- Ba9Zr8TeO27 [Cm]: HSE06 hybrid DFT theoretical band gap with spin-orbit coupling 2.58 eV
- AgSc15O16(SeO3)8 [P1]: HSE06 hybrid DFT theoretical band gap with spin-orbit coupling 2.57 eV
- CuMg30GaV16O72 [P3]: HSE06 hybrid DFT theoretical band gap with spin-orbit coupling 2.04 eV
- TlIn15Sn16O56 [R-3m]: HSE06 hybrid DFT theoretical band gap with spin-orbit coupling 1.84 eV
- Ca36IrN11Te18 [P321]: HSEsol theoretical band gap with spin-orbit coupling 2.17 eV, density 4.19 g/cm³, energy above competing phases 21 meV/atom
- ordered MgIn0.25Ga1.75Te4 [P-4]: HSE06 hybrid DFT theoretical band gap with spin-orbit coupling 1.98 eV
- GeC11F24 [P1]: HSE06 hybrid DFT theoretical band gap with spin-orbit coupling 2.76 eV
- Mg31Zn8GeO40 [P4/m]: HSE06 hybrid DFT theoretical band gap with spin-orbit coupling 2.92 eV
- Mg16Hf16PN31 [Fmm2]: r2SCANh theoretical band gap with spin-orbit coupling 1.49 eV, density 8.48 g/cm³, energy above competing phases 44 meV/atom
- TlAg6Cu6Al11S24 [P1]: r2SCANh theoretical band gap with spin-orbit coupling 1.07 eV, energy above competing phases 64 meV/atom
- Li23CuHf12O36 [C2]: HSE06 hybrid DFT theoretical band gap with spin-orbit coupling 3.85 eV
- Sr16PbBi7PtSc7O48 [P-1]: r2SCANh theoretical band gap with spin-orbit coupling 1.77 eV, density 6.62 g/cm³, energy above competing phases 2 meV/atom
- Ti2TaP6TeO24 [R3]: r2SCANh theoretical band gap with spin-orbit coupling 2.58 eV, density 3.51 g/cm³, energy above competing phases 22 meV/atom
- Bi12PdTa3O27F [P1]: HSE06 hybrid DFT theoretical band gap with spin-orbit coupling 1.84 eV, density 9.05 g/cm³, energy above competing phases 49 meV/atom
- Zr5TiMo12O47Se [Cm]: HSE06 hybrid DFT theoretical band gap with spin-orbit coupling 2.52 eV
- Zn3Be8InTe12 [P1]: r2SCANh theoretical band gap with spin-orbit coupling 1.03 eV, density 5.30 g/cm³, energy above competing phases 69 meV/atom
- LiAg3Mg4Zn4Al4O16 [P1]: HSE06 hybrid DFT theoretical band gap with spin-orbit coupling 2.66 eV
- ordered In0.25Ga1.75O3 [P-1]: r2SCANh theoretical band gap with spin-orbit coupling 3.78 eV, density 6.09 g/cm³, energy above competing phases 7 meV/atom
- MnTiTa13W13O77 [R3]: HSE06 hybrid DFT theoretical band gap with spin-orbit coupling 2.45 eV
- Sr3PbAl2Sb2O12 [Pn-3m]: HSE06 hybrid DFT theoretical band gap with spin-orbit coupling 4.08 eV
- AgIn8Ga7Al16O48 [P1]: HSE06 hybrid DFT theoretical band gap with spin-orbit coupling 2.75 eV, density 4.81 g/cm³, energy above competing phases 109 meV/atom
- HgCdAs4O12 [C2/m]: HSE06 hybrid DFT theoretical band gap with spin-orbit coupling 2.94 eV
- Ba4Pb3TiO12 [R-3c]: HSE06 hybrid DFT theoretical band gap with spin-orbit coupling 1.74 eV, density 7.94 g/cm³, energy above competing phases 20 meV/atom
- TlHo2(AsO4)3 [Fddd]: HSE06 hybrid DFT (remark: 4f levels left out) theoretical band gap with spin-orbit coupling 4.17 eV
- Bi23IrO36 [P1]: HSE06 hybrid DFT theoretical band gap with spin-orbit coupling 1.90 eV
- CaPb2MgTe2O12 [I41md]: HSE06 hybrid DFT theoretical band gap with spin-orbit coupling 1.86 eV
- CuZn6Be6InS14 [R3]: r2SCANh theoretical band gap with spin-orbit coupling 2.76 eV, density 3.63 g/cm³, energy above competing phases 60 meV/atom
- TlMg3Zn8Te12 [P1]: HSEsol theoretical band gap with spin-orbit coupling 0.83 eV, density 5.37 g/cm³, energy above competing phases 49 meV/atom
- Ga23Si2As12P11 [P3m1]: HSE06 hybrid DFT theoretical band gap with spin-orbit coupling 0.61 eV, energy above competing phases 41 meV/atom
- AgAu3Sc4O8 [P63/mmc]: HSE06 hybrid DFT theoretical band gap with spin-orbit coupling 2.79 eV
- NaZn2Ta2F15 [P2/c]: HSE06 hybrid DFT theoretical band gap with spin-orbit coupling 6.57 eV
- NiIn6Hf(BO3)8 [R-3]: HSE06 hybrid DFT theoretical band gap with spin-orbit coupling 4.83 eV